Computed values

The band of the rock of NH2 bonded to Si (2 modes per cell) at the reacting site before the step N-H* + SiMe3(NMe2) → N-SiMe3* + HNMe2 on (10-10) face of beta-Si3N4 carrying 4.5 NH2 sites and 4.5 NH sites per nm² (1.3 nm² surface cell) was studied in GGA-PBEsol (remark: not checked against measurements; rough, from few k-points), where its total in-plane IR intensity per cell (both components added) equals 430 km/mol.
Ti substituting for Al at the NiAl(110)/Ta-terminated WC-type TaN(0001) coincidence interface (one impurity atom per 1.51 nm², near-coincidence match of 13:20 surface cells, in-plane rotation 16.1°, misfit accommodated by straining TaN 1.5% and -0.6%) was studied in GGA-PBEsol (remark: the same calculation in r2SCAN missed its lab check; an idealized interface, with no sites tried inside the TaN; the conductor would break within itself first), where its ΔW_sep per solute atom (Rice-Wang), solute on the NiAl fracture surface, negative for embrittlement equals -0.06 eV.
one extra Sb atom in amorphous SiC:H containing 42% H (net charge 0, mean of per-cell minimum-energy sites) was studied in r²SCAN (remark: not checked against measurements; the glass is a bond-switching model), where its heat of solution relative to bulk Sb equals 1.81 eV and its E_sol vs. isolated Sb atom equals -0.73 eV.
the transition state of the gas-phase oxidative addition MoI4 + CH3OH → MoH(CH3O)I4 (singlet path) was studied in ωB97X-D3(BJ) (remark: spin-contaminated), where its magnitude of the imaginary wavenumber equals 838 1/cm, its q_Hirshfeld (first reactant fragment) equals 0.07 e and its magnitude of the fragment spin population of reactant 1 equals 0.33.
Within LDA on r2SCAN+rVV10 geometries, a vacuum-separated Hf0.5Zr0.5O2 (001) slab containing 6 cation layers and constructed from the monoclinic structure (space group P21/c) (Hf and Zr in alternate planes, 2×1 cell, bare, doped with 1 Ce for Hf per 53 Å² cell, dopants in the middle layers) (remark: not checked against measurements; its sign can depend on which middle layer the dopants took) is found to have a vacuum-level offset relative to its undoped value (high-E_vac face minus low-E_vac face, labelled prior to doping) of 0.01 eV.
the reaction Br2 + GeH2(SiH3)2 → SiH3Br + GeH2Br(SiH3) in aqueous solution (undissociated solutes at 1 mol L⁻¹ in pure water, no explicit solvent molecules) was studied in ωB97M-V/SMD//B3LYP-D4 (remark: checked against only a few measurements), where its change in Gibbs energy on reaction at 25 °C equals -256.5 kJ/mol and its electronic reaction energy equals -256.3 kJ/mol.
Within r2SCAN+rVV10, an O vacancy with added F near the interface of amorphous Al2O3 on SnO(001) (1.1 Å into the amorphous Al2O3 from interface 1) (remark: one site in one model; not checked against measurements) is found to have a binding energy Eb referenced to an isolated F atom, positive for a bound state, with the defect charge unchanged at +1 of 7.59 eV, an E_bind(F) (relative to the isolated atom, εF at the VBM of SnO, positive if exothermic) of 6.90 eV, a F binding energy relative to the gas-phase atom (positive when bound, EF midway between the VBM and CBM of SnO) of 6.90 eV and a binding energy with respect to free atomic fluorine for a Fermi level at the SnO conduction-band edge (positive means favourable) of 6.90 eV.
La-doped polar orthorhombic HfO2 (Pca2₁) with La on 12.5% of cation sites and charge-compensating vacancies on 3.12% of O sites (Hf28La4O62 SQS supercell, one configuration, matched to the polar phase's (001) plane at 0% biaxial strain, own lowest-energy orientation) was studied in LDA (remark: not checked against measurements), where its relative energy with respect to the ferroelectric Pca2_1 film equals 0.0 meV per formula unit.
Within HSE06 at r2SCAN's lattice, a La–F defect pair (LaHf–FO) in hafnium orthosilicate [I41/amd, no. 141] (charge 0, Cs symmetry, local vibrational mode: the only one, mainly a stretch of Si-F, in a phonon gap) (remark: its lab check passed, but had no case like this) is found to have a wave number within the harmonic approximation of 788 1/cm.
A H interstitial defect (H(i)) in cuprite dicopper oxide (charge +1, Cs symmetry, local vibrational mode: the 3rd highest of 6 found about its light atoms, a bend or wag of H across its bond to O) was studied in r²SCAN (remark: the structure may be metastable in r2SCAN), where its ¹⁶O → ¹⁸O isotope shift of the harmonic frequency for an O atom 0.98 Å from the defect H atom equals -3.0 1/cm.
Within HSE, an Y–C defect pair (YAl–CO) in corundum (aluminium oxide) (charge 0, spin 1, about C1 symmetry, nucleus: Al with 5 O at 1.86 to 1.99 Å and 1 C at 1.96 Å, 1.96 Å from the atom with the most spin) (remark: the isotropic part lacks core polarization) is found to have an isotropic hyperfine parameter a for ²⁷Al of 19.4 MHz and a ²⁷Al anisotropic hyperfine constant b (A∥ = a + 2b) of 4.75 MHz.
Within r2SCAN ΔSCF on r2SCAN+rVV10 geometries, a surface Hf atom (bonded to 4 O and 2 F, and to N of the adsorbate; 0.9 Å below the adsorbate-free surface's top heavy atom; one of 2 alike) beside intact adsorbed Hf(NMe2)4 on fluorinated monoclinic HfO2(001), with 7.6 bridging F per nm² (coverage 0.95 per nm²) (remark: its lab check passed, but had no case like this; one of several forms of this termination; the surface is metastable, as it has a lower form; its calibration, in a metal, may not carry over; less sure for a transition metal in a compound) is found to have a Hf 4f7/2 binding energy (referenced to the vacuum level of the adsorbate-free surface, calibrated to one measured line) of 22.47 eV.
An O atom (bonded to 1 Ga and 2 Zn; 3.91 Å from the defect) at an O vacancy (charge +2; the missing O was bonded to 1 Ga and 3 Zn; nearest metals Ga at 2.1 Å, Zn at 2.7 Å, Zn at 2.8 Å, Zn at 2.9 Å and Ga at 3.2 Å) in amorphous Ga-Zn oxide (Ga:Zn = 1:1) was studied in r²SCAN (remark: such values missed their lab check; a learned potential made the glass; includes a lasting rearrangement of the glass), where its oxygen-17 quadrupolar coupling C_Q equals 4.31 MHz and its asymmetry ηQ of the quadrupole coupling tensor equals 0.79.
Within r²SCAN, Al on Ge's site next to P on Ge's site in alpha-quartz GeO2 [P3121] (charge 0, C1 symmetry, local vibrational mode: the 6th highest of 12, in a phonon gap) is found to have a fractional contribution of a nearby germanium atom to the kinetic energy of the mode (lesser of 2 such contributions) of 0.04, a KE(defect Al)/KE(mode) of 0.04 and an inclination to the c axis of the motion of the phosphorus atom in the defect of 5 deg.
Within DD-RSH-CAM, Ba on Zn's site in MgZn7Se8 [F-43m] (an ordered alloy, on the 4b site with 4 Se neighbours at a mean 2.47 Å) is found to have a zero-phonon line for electron capture in charge state +1 of 2.80 eV, a lattice reorganization energy λ (e⁻ capture, initial q = +1) of 0.36 eV, an avg. phonon energy (e⁻ capture at q = +1) of 16 meV, a Huang–Rhys factor S (lower bound, electron capture, q = +1) of 22.1, a classical electron capture barrier ΔEb (initial charge +1) of 4.09 eV and a luminescence band maximum for radiative capture of an electron by the defect with charge +1 of 2.44 eV.
Within r²SCAN, a Ga atom (bonded to 4 O at 1.81 to 1.99 Å) in amorphous In-Ga-Zn oxide (In:Ga:Zn = 3:2:1) (defect-free, quenched sample 3) (remark: such values missed their lab check; a learned potential made the glass) is found to have a ⁷¹Ga quadrupole coupling constant (C_Q) of -28.8 MHz and an asymmetry ηQ of the quadrupole coupling tensor of 0.58.
a bilayer of boron phosphide on WSSe (S-W-Se from the bottom) midway between AbA Bc and AbA Ca stacking (stacking written from the bottom layer up, anion sites capitalized, lattice mismatch fully accommodated by strain) was studied in r2SCAN+rVV10 (remark: not checked against measurements), where its total energy relative to AbA Bc stacking equals 26.47 meV per unit cell, its interlayer separation measured between the facing planes of atoms equals 3.648 Å and its ΔV (top vacuum − bottom vacuum) equals 796.2 mV.
Within HSE, Mn on the Ga site (MnGa) in zincblende gallium(III) arsenide [F-43m, no. 216] (charge -1, spin 5/2, about Td symmetry, nucleus: Mn with 4 As at 2.51 Å, part of the defect and with the most spin) (remark: not checked against measurements) is found to have an e²Qq/h (⁵⁵Mn) of 0.00 MHz.
Within ωB97M-V//ωB97X-D3(BJ), gas-phase loss of pyridine from YCl3(py) (py: pyridine) (remark: not checked against measurements) is found to have a BDE at 0 K of 1.63 eV.
An O atom (bonded to 3 Ga; 3.79 Å from the defect) at an O vacancy with one H 3.5 Å away (charge -1; as H on metal; the missing O was bonded to 2 Ga and 1 Zn; the metals nearest to the vacant site are Ga at 1.3 Å, Ga at 1.8 Å, Zn at 2.1 Å, Ga at 3.2 Å and Ga at 3.5 Å) in amorphous oxide of Ga and Zn in the atomic ratio 2:1 was studied in LAK on r2SCAN geometries (remark: such values missed their lab check; a learned potential made the glass; metals trap two of the electrons), where its oxygen-17 quadrupolar coupling C_Q equals 4.94 MHz.
the reaction AlClI2* → AlClI* + I* on Al-terminated NiAl(100) was studied in optB88-vdW//rev-vdW-DF2 (remark: the same calculation in rev-vdW-DF2 missed its lab check; no saddle, as the path falls straight to the products), where its peak energy of the proposed reaction pathway with respect to the adsorbed reactant equals 0.01 eV and its top of the proposed energy profile, with the gas-phase reactant as the zero of energy equals -3.10 eV.
A Si atom (bonded to 1 H at 1.59 Å and 3 Si at 2.34 Å; bonded to the added H; 9.0 Å into the Si from the interface) at interstitial H (charge +1; 7.8 Å into the Si from the interface) in a stack of SiO2 on Si(110) was studied in HSE06 ΔSCF (remark: atoms' shifts narrowly missed their lab check; one small model of the interface; the frozen core made Si's shifts 12% too large in test molecules), where its Si 2p chemical shift relative to the same atom in the absence of the defect equals 1.13 eV.
Within r2SCAN on HSE06 geometries, As on the Ga site (AsGa) in monoclinic gallia (charge +1, spin 1/2, on the Ga site with 4 O at a mean 1.84 Å, about Cs symmetry, nucleus: Ga with 4 O at 1.83 to 1.86 Å, 5.89 Å from the atom with the most spin) (remark: this charge is never the stable one; the isotropic part lacks core polarization; in a test radical the isotropic part was over 25% off the all-electron value) is found to have an isotropic hyperfine parameter a(⁶⁹Ga) of 29.2 MHz and a ⁶⁹Ga anisotropic hyperfine parameter b (A∥ = a + 2b) of 1.41 MHz.
Within ωB97M-V/C-PCM//B3LYP-D4, the silicon nitride wet-etch step in which aqueous HF with H3PO4 breaks the Si-N bond of the model cluster Si(NH2)(OH)2-N(SiH3)2 (reactants plus 3 explicit H2O, preformed etchant complex conc. 1 M, associative mechanism) (remark: this method missed its lab check; probably overstates the barrier, as another protonated group would leave first; ωB97M-V's Si-N barriers are far below those from measured etch rates) is found to have a Gibbs free energy of activation ΔG‡ at 25 °C for the greatest climb from the reactants or any previously reached minimum of 28.8 kJ/mol and a log10 of the reaction rate per bond in 1/s from the Eyring equation at 25 °C with the preassociated etchant complex at 1 M of 7.7.
defect complex of an oxygen vacancy and an added hydrogen atom near the a-Al2O3/a-SiO2 heterointerface (in the amorphous Al2O3, 1.2 Å away from interface 2) was studied in HSE (remark: one site in one model; the passivant doesn't stay bonded at the defect), where its net spin moment, q = +3 equals 0.00 μB, its d(H–O), shortest bond of the H atom, q = +3 equals 0.978 Å and its Q(H) from IAO analysis, charge state +3 equals 0.40 e.
Within PBEsol ΔSCF on r2SCAN+rVV10 geometries, a C atom (in C4H10Ga; bonded to 2 H, C and Ga; one of 2 alike) of the adsorbed product of the step GaEt3 → GaEt2* + Et* on bare TiN (100) substrate (surface concentration Γ = 0.86 nm⁻²) (remark: not checked against measurements; the product may have lower forms) is found to have a core-level C 1s binding-energy shift (relative to C bonded to 2 H, C and Ga in gaseous GaEt3, after adding the adsorbate-free surface's work function) of -2.50 eV.
Within HSE06-D3(BJ)//r2SCAN+rVV10, the ligand transfer F* + AlCl(CH3)2 → CH3* + AlFCl(CH3), which hands CH3 to a top Sr atom (originally bonded to 7 F) on SrF2(111) slab (1.29 nm² supercell) (remark: not checked against measurements) is found to have an adsorption energy of the reactant in the initial state, negative when bound of -2.11 eV, a reaction energy at infinite separation of both reactants and products of 1.18 eV, a reaction energy to the adsorbed products, referenced to the separated reactants, excluding desorption of -1.06 eV and a desorption energy (E_des) of the gas-phase product of 2.24 eV.
defect complex of C_O and H near the interface of amorphous Al2O3 on amorphous InGaZnO4 (in the amorphous InGaZnO4, 0.1 Å away from interface 2) was studied in HSE (remark: one site in one model; its depth differs with its charge), where its net spin moment, q = -1 equals 0.00 μB.
Within rev-vdW-DF2, the band of the rock of CH2 bonded to C and N (mixed with the rock of CH3 bonded to C; one mode per cell) at the reacting site before the step (O)2Hf(NEtMe)2* + H2O → (O)2Hf(NEtMe)(OH)* + HNEtMe (earlier: Hf(NEtMe)4 binds at O-H and loses NEtMe as HNEtMe, then the grafted group loses NEtMe as HNEtMe to another O-H) on a-SiO2 terminated by OH at an areal density of 4.1 nm⁻² (1.5 nm² surface cell) (remark: not checked against measurements; one small patch, and a learned potential made the glass) is found to have an IR intensity per cell from the dynamic dipole normal to the surface of 0.2 km/mol.
Within PBEsol ΔSCF on r2SCAN+rVV10 geometries, an O atom (in CO; bonded to C) of the adsorbed product of the step Mo(CO)6 → Mo(CO)5* + CO* on bare Co(0001) slab (surface concentration Γ = 1.19 nm⁻²) (remark: not checked against measurements; the product may have lower forms) is found to have an O 1s XPS chemical shift (work function of the adsorbate-free surface added) from O bound to C in gas-phase molybdenum hexacarbonyl of -3.94 eV.
Bi on the Si site (BiSi) in sinoite (disilicon dinitride oxide) (overall spin moment 1 μB when the defect charge is 0, 0 μB when it is -1) was studied in DD-r2SCAN (remark: such values missed their lab check), where its emission linewidth at 0 K for electron capture by the 0 charge state equals 0.49 eV and its emission FWHM at 0 K for hole capture in charge state -1 equals 0.51 eV.
the aqueous cleavage of the Si-O bond of Si(CH3)(OH)2-OSi(OH)3 (a cluster model of a low-k organosilicate) by HF2⁻ with NH4⁺ (3 further explicit waters, etchant at 1 mol/L, its parts already together, associative path) was studied in PBE0-D3(BJ)/SMD//B3LYP-D4 (remark: this method missed its lab check), where its ΔG(separated reactants → reactant complex) at 25 °C equals -6.5 kJ/mol, its Gibbs free energy of the first transition state (Si-F bond formation and 2 H transfers) relative to the separated reactants at 25 °C equals 53.5 kJ/mol, its relative free energy ΔG of the adduct IM1 at 25 °C (separated reactants taken as zero) equals 29.9 kJ/mol, its relative free energy of the second transition structure (H transfer) at 25 °C, with the sum of the isolated reactants set to zero equals 45.7 kJ/mol, its Gibbs free energy of the second intermediate (adduct) relative to the separated reactants at 25 °C equals 38.8 kJ/mol and its ΔG(separated reactants → H-transfer TS3) at 25 °C equals 47.6 kJ/mol.